DFT results

rhombohedral AgPd₂RhSc₄ [#166]
functional: r2SCAN
a: 4.667 Å
lattice constant c: 22.96 Å
ρ: 6.941 g/cm^3
mean nearest-neighbour (NN) spacing: 2.785 Å
shortest interatomic distance: 2.761 Å

Cu7Al [Fm-3m]
functional: r2SCAN
a: 7.225 Å

LaPt4CuGa2 [R-3m], Zn substituting for Ga, 25% Zn
functional: r2SCAN
a: 4.253 Å
lattice constant c: 26.63 Å
mean distance between the dopant and its 7 nearest neighbours: 2.616 Å
ΔV_atom/V_atom: -0.319 %

Zr3GeO8 [I-42m], Ga substituting for Zr (4-fold site), 1 in 12
functional: PBEsol
a: 4.985 Å
lattice constant c: 10.43 Å
mean distance between the dopant and its 4 nearest neighbours: 1.907 Å
ΔV_atom/V_atom: -0.575 %

tetragonal HgLi₂SnTe₄ [#121], substitutional gold on the mercury site, 1 in every 4 substituted
functional: r2SCAN
a: 6.341 Å
lattice constant c: 12.97 Å
mean distance between the dopant and its 4 nearest neighbours: 2.747 Å
ΔV_atom/V_atom: -1.113 %

rhombohedral Cd₄Hg₂SSe₅ [#146]
functional: r2SCAN
a: 7.480 Å
lattice constant c: 21.15 Å

CsIF6 [R-3]
functional: PBEsol
remark: doubtful
a: 8.112 Å
lattice constant c: 8.273 Å

tetragonal Hg₂SiTe₄ [#82], substitutional zinc on the mercury site (site 2 of 2), 1 in every 10 substituted
functional: r2SCAN
a: 6.129 Å
lattice constant c: 12.18 Å
mean distance between the dopant and its 4 nearest neighbours: 2.677 Å
ΔV_atom/V_atom: -1.053 %

tetragonal HgSe₄SnTl₂ [#121]
functional: r2SCAN
a: 8.148 Å
lattice constant c: 6.988 Å
observed: a = 8.041, c = 6.885 Å (tetragonal)

theta-CuGa₂, substitutional silicon on the gallium site, doped with 12.5% silicon
functional: r2SCAN
a: 2.805 Å
lattice constant c: 5.747 Å
mean distance between the dopant and its 9 nearest neighbours: 2.633 Å
ΔV_atom/V_atom: -0.701 %

monoclinic InNbO₄ [#12]
functional: HSE06
a: 13.24 Å
cell parameter along the b axis: 3.871 Å
lattice constant c: 6.950 Å
ρ: 5.308 g/cm^3
mean nearest-neighbour (NN) spacing: 1.932 Å
∠(a, c) of the conventional cell: 107.3 deg

SrCa2YPt [P2/m], Ba substituting for Sr, 1 in 6
functional: PBEsol
a: 5.424 Å
cell parameter along the b axis: 5.683 Å
lattice constant c: 5.685 Å
mean distance between the dopant and its 12 nearest neighbours: 3.993 Å
ΔV_atom/V_atom: 0.332 %

6H-Ba₃CaO₉Ru₂, substitutional bismuth on the ruthenium site, 1 in every 4 substituted
functional: r2SCAN
remark: not the ground state
a: 5.971 Å
lattice constant c: 14.68 Å
mean distance between the dopant and its 6 nearest neighbours: 2.106 Å
ΔV_atom/V_atom: 4.546 %

cubic InTe [#225], substitutional silver on the indium site, 1 in every 16 substituted
functional: r2SCAN
a: 6.204 Å
mean distance between the dopant and its 6 nearest neighbours: 3.047 Å
ΔV_atom/V_atom: -1.283 %

tetragonal GeN₈Sc₆Zn [#111], substitutional carbon on the nitrogen site (next to 1 Ge and 3 Sc), 1 in every 16 substituted
functional: HSE06
a: 4.819 Å
lattice constant c: 9.525 Å
mean distance between the dopant and its 4 nearest neighbours: 2.169 Å
ΔV_atom/V_atom: 0.979 %

monoclinic CoFeSb₄ [#10]
functional: PBEsol
a: 5.674 Å
cell parameter along the b axis: 3.221 Å
lattice constant c: 6.390 Å
ρ: 8.558 g/cm^3
mean nearest-neighbour (NN) spacing: 2.523 Å
∠(a, c) of the conventional cell: 90.15 deg